DFT results

## IrCl$_{2}$* → IrCl* + Cl* on Ir(111)
optB88-vdW//rev-vdW-DF2 results
remark: this method puts whole depositions too far uphill; a bond is so stretched that an adsorbate may be little more than its pieces
energy of reaction with all species adsorbed separately: -0.16 eV

## otherwise clean Si(001) surface in its 2×1 reconstruction under −3.0% in-plane strain, reaction H* + H* → H2(g) (recombinative desorption) at neighbouring atoms of two dimers in one row (Si-H and Si-H), lateral cell area of 2.22 nm²
RPBE//r2SCAN+rVV10 results
remark: not checked against measurements; a state with two lone dangling bonds may have a lower, spin-polarized form
net reaction energy to the desorbed, separated products: 1.19 eV
surface reaction energy excluding product desorption: 1.22 eV
ΔE$_{des}$ of the gaseous product: -0.03 eV

## reaction Ru(chd)(CO)3* → Ru(chd)(CO)2* + CO* on Ru(10-15), chd: 1,3-cyclohexadiene
RPBE//rev-vdW-DF2 results
remark: this method puts whole depositions too far uphill
energy of reaction with all species adsorbed separately: -1.49 eV

## splitting of chemisorbed or physisorbed Al(C$_{2}$H$_{5}$)Cl into AlCl* + C$_{2}$H$_{5}$* on aluminum-terminated θ-CuAl$_{2}$(001)
rev-vdW-DF2 results
remark: this method puts whole depositions too far uphill
energy of reaction with all species adsorbed separately: 0.28 eV

## amorphous TiO2 with 4.1 OH per nm², reaction O-H* + HfCl4 → O-HfCl3* + HCl at a full inhibitor layer of 3-hexyne (bound by hexyne + H* → C6H11*; 2.7 per nm²), less one molecule per cell,, 1.46 nm² cell
rev-vdW-DF2//r2SCAN+rVV10 results
remark: not checked against measurements; one patch of a glass that a learned potential made; the separated products may be too high
energy of the separated products relative to the separated reactants: -0.58 eV

## amorphous Si3N4 with 4.3 NH2 and 4.3 NH per nm², reaction N-H* + HfCp2Cl2 → N-Hf(C5H5)2Cl* + HCl (HfCp2Cl2 = dichlorobis(cyclopentadienyl)hafnium) at a full inhibitor layer of acetic acid (bound by AcOH + NH2* → C2H3O2* + NH3; 4.3 per nm²), 1.16 nm² cell
HSE06-D3(BJ)//r2SCAN+rVV10 results
remark: not checked against measurements; its edge-sharing tetrahedra may be unusually reactive; one patch of a glass that a learned potential made; the slab has a lower form
energy of the separated products relative to the separated reactants: 2.10 eV

## bare W(110), reaction SiMe3(NMe2) → C5H14NSi* + H* (by C-H scission; SiMe3(NMe2) = (dimethylamino)trimethylsilane), 1.13 nm² cell
rev-vdW-DF2//r2SCAN+rVV10 results
remark: not checked against measurements
ΔE$_{rxn}$ (separated reactants → adsorbed products, surface annealed): -2.16 eV

## the reaction Mo(CO)4* → Mo(CO)3* + CO* on Mo(111)
rev-vdW-DF2 results
remark: this method puts whole depositions too far uphill
energy of reaction with all species adsorbed separately: -0.21 eV

## the reaction chain-C6* → CCCC* + C2* on Al/Sc-terminated Al3Sc(111), chain-C6: a chain of bare carbon atoms
RPBE//rev-vdW-DF2 results
remark: not checked against measurements; the surface itself rearranges
energy of reaction with all species adsorbed separately: 0.22 eV

## CH$_{3}$C(O)CHC(O)CHO* → CH$_{3}$C(O)CHC(O)CO* + H* on Cu(111)
optB88-vdW//rev-vdW-DF2 results
remark: not checked against measurements
energy of reaction with all species adsorbed separately: 0.48 eV

## clean Co(0001), reaction Ru(C6H6)(chd) → C12H13Ru* + H* (by C-H scission; Ru(C6H6)(chd) = (benzene)(1,3-cyclohexadiene)ruthenium), slab cell with a surface area of 0.84 nm²
r2SCAN+rVV10 results
remark: not checked against measurements
adsorbed-product state energy with respect to the isolated reactants: -1.62 eV

## reaction Ru(C6H6)(chd)* → Ru(cyclo[CH2CHCHCHCHCH])(C6H6)* + H* on Al-terminated RuAl(100), chd: 1,3-cyclohexadiene
optB88-vdW//rev-vdW-DF2 results
remark: this method puts whole depositions too far uphill
energy of reaction with all species adsorbed separately: -1.29 eV

## amorphous HfO2 with 6.7 OH per nm², reaction O-H* + HfCp(NMe2)3 → O-Hf(C5H5)(NMe2)2* + HNMe2 (HfCp(NMe2)3 = (cyclopentadienyl)tris(dimethylamido)hafnium) at a full inhibitor layer of aniline (bound by aniline + OH* → C6H6N* + H2O; 4.2 per nm²), less one molecule per cell,, 1.19 nm² cell
optB88-vdW//r2SCAN+rVV10 results
remark: not checked against measurements; a surface atom is drawn up, over an unknown barrier; one patch of a glass that a learned potential made
adsorbed-product state energy with respect to the isolated reactants: -0.20 eV
energy of the separated products relative to the separated reactants: -0.04 eV

## Cl-terminated Si$_{0.5}$Ge$_{0.5}$(100)-(2×1) (one Cl per dimer atom), reaction GeH4 → GeH3* + H*, slab cell with a surface area of 1.22 nm²
ωB97M-V//r2SCAN+rVV10 results
remark: not checked against measurements; one random arrangement of the alloy
adsorbed-product state energy with respect to the isolated reactants: 0.22 eV

## the reaction SiBr3CH3* → SiBr2CH3* + Br* on Si-terminated C54-TiSi2(111)
rev-vdW-DF2 results
remark: not checked against measurements
energy of reaction with all species adsorbed separately: -0.76 eV

## germanium (100) surface, 2×1 dimer reconstruction, with one hydrogen atom on each dimer atom, reaction Ge-H* + BuSH → Ge-SBu* + H2 (BuSH = butanethiol), slab cell with a surface area of 1.28 nm²
HSE06-D3(BJ)//r2SCAN+rVV10 results
remark: not checked against measurements
adsorbed-product state energy with respect to the isolated reactants: -0.83 eV
energy of the separated products relative to the separated reactants: -0.76 eV
gaseous product desorption energy: 0.07 eV